Simulation summary

* cubic Y2O3 (Ia-3), N on O's site next to interstitial H, charge -1, spin 1/2, about C1 symmetry, nucleus: H with 1 N at 1.03 Å and 3 Y at 2.37 to 2.53 Å, part of the defect, 2.53 Å from the atom with the most spin: r2SCAN on HSE06 geometries (remark: this charge is never the stable one) isotropic ¹H HFCC a_iso -0.46 MHz, ¹H anisotropic hyperfine constant b (A∥ = a + 2b) 0.89 MHz, N↑ − N↓ in the atom's Voronoi cell 0.002 electrons